crystal & space group & theory & remark & mixing energy relative to GaAl3N3As and GaAl3N3P in the Pm structure [meV per atom] \\
\hline
Ga2Al6N6AsP & Cm, No. 8 & WC & doubtful: it includes the strain energy of another functional's geometry & 2.009 \\